* MnFePd3Ni3 (C2/m): HSE06 hybrid DFT (remark: doubtful: the cell isn't fully relaxed) calculated energy band gap 0.00 eV
* manganese sulfate (MnSO4) (Cmcm), [010], [100] shear strain component = +4.5%: r2SCAN meta-GGA calculated energy band gap 2.70 eV
* Ta4Mo2C3 (P3m1): HSE06 hybrid DFT calculated energy band gap 0.00 eV
* 2H-molybdenum disulfide (P63/mmc), P = 2 GPa: r2SCAN+rVV10+SOC calculated energy band gap 0.86 eV
* Ca2Ni4AgSb3 (P-4m2), constrained to the Ca2Pd4AgSb3 lattice: MS1 calculated energy band gap 0.00 eV
* NbAu2 (P6/mmm), +3% (0001) biaxial strain: revTPSS calculated energy band gap 0.00 eV
* Co8Ni (I4/mmm): r2SCAN+rVV10 calculated energy band gap 0.00 eV
* ZnWN2 (P63mc), at 5 GPa: HSE06 hybrid DFT (remark: doubtful) calculated energy band gap 0.47 eV